Task: estimate the transition-state theory with Eckart tunneling on ωB97M-V//ωB97X-D3(BJ) result for the ligand redistribution TiBr4(g) + In(CH3)3(g) → Ti(CH3)Br3(g) + In(CH3)2Br(g) (remark: not checked against measurements; part of the path wasn't followed, so the barrier may be higher).
Answer: log10 P_rxn (per collision, T = 100 °C, high-pressure limit) -7.1, log10 P_rxn (per collision, T = 200 °C, high-pressure limit) -6.9, log10 P_rxn (per collision, T = 300 °C, high-pressure limit) -6.7 and log10 P_rxn (per collision, T = 400 °C, high-pressure limit) -6.5